Computed values

compound, space group, theory, remark, calculated VBM–CBM gap [eV]
Tl3Tb2SbSe6, "C2/m, #12", HSE06 hybrid DFT, 4f levels left out, 1.0
FeRh12Pt3, "P4/mmm, #123", r2SCAN meta-GGA, -, 0.0
Rb4BiPu3O12, "I4/mmm, #139", HSE06 hybrid DFT, -, 2.0
Y2CoRhO6, "P2_1/c, #14", HSE06 hybrid DFT, -, 2.6
Cs2MgZn2S4, "C2/m, #12", r2SCAN+rVV10, -, 3.4
Cs2KAuF6, "Fm-3m, #225", r2SCAN meta-GGA, -, 1.6
Ca2PtSnO6, P21/c, HSE06 hybrid DFT, -, 2.8
Nb6VRu5, Cmmm, r2SCAN meta-GGA, -, 0.0
C16H15N3O3S, P-1, HSE06 hybrid DFT, -, 2.7
Cs2ThIBr5, I4mm, HSE06 hybrid DFT, -, 4.6
Hf2TiNi2Pt2As4, "Pm, #6", HSE06 hybrid DFT, -, 0.0
Ca2RhPt3Sn4, "P-4m2, #115", r2SCAN meta-GGA, -, 0.0